Simulation summary

intermetallic NbIr2Pt (space group P4/mmm, no. 123) by RPA@r2SCAN -> E_mix (ref. NbIr3 and NbPt3, both Pm-3m) 0.983 meV atom⁻¹